First-principles data

Within DFT (r2SCAN), Zn<sub>2</sub>Hg<sub>3</sub>Se<sub>2</sub>Te<sub>3</sub> (space group R3m, no. 160) is found to have a formation energy from the elements of -0.36 eV per atom.